Calculated properties

Hg5S4Te (space group I-4m2); LDA; atomic volume 26.5 Å³ per atom
LiNO₃ (lithium nitrate) (space group R-3c), -0.5% [11-20] uniaxial strain; PET-MAD-S 1.6 (machine-learned potential); ΔE vs. the undeformed cell 0.058 meV atom⁻¹; axial stress under uniaxial loading (tensile positive) -0.444 GPa
SnSeTe, two-dimensional (2D) nanosheet; PBEsol (remark: doubtful); work function φ 4.94 eV
SnZnCu₂La₂ (space group Pc); PBEsol; ΔH_f -0.37 eV/atom
Al₃InP₄ (space group P3m1), +2% (11-20) biaxial strain; PBEsol; calculated energy gap 1.19 eV
Sr2TiSnO6 (space group Pmm2); PBEsol; mass density 5.737 g cm⁻³; avg. NN distance r_NN 2.088 Å; length of lattice vector a 3.985 Å; b 7.920 Å; c-axis length 4.016 Å; Sr-site bond length averaged over the 12 nearest neighbours 2.821 Å
Al₂GaBN₄ (space group Fmm2); mBJ (remark: doubtful); hole effective mass (harmonic mean over directions) 0.652 m_e
LuCs₃Br₆ (space group Fm-3m); MS2 (remark: doubtful); hole effective mass (harmonic mean over directions) 2.791 m_e
GeSnO₄ (space group Cmmm); PBE0; calculated energy gap 2.80 eV
SnPbSr₂O₆ (space group P4/mmm), external pressure of 5 GPa; HSE06; calculated E_g (direct) 1.758 eV
Pb₄AuPd (space group I422); r2SCAN; calculated energy gap 0.00 eV
Sb (elemental antimony) (space group Pm-3m), Pm-3m starting model; PBEsol (remark: doubtful); density of states within about 0.4 eV of the Fermi energy 0.494 states/eV per atom